DFT results

SevenNet-l3i5 (machine-learned potential) gives the aluminum carbide Al4C [R-3m] a ΔHf of 0.32 eV per atom.
MACE-MPA-0 (machine-learned potential) gives NiCuSe2S2 [P2/m] a ΔHf of -0.16 eV per atom.
LDA+SOC gives BiSbTe3 [R3m] (remark: doubtful: it includes the strain energy of another functional's geometry) a ΔHf of -0.14 eV per atom.
LAK predicts that ScInAlGaO6 [R3] has a ΔHf of -2.80 eV per atom.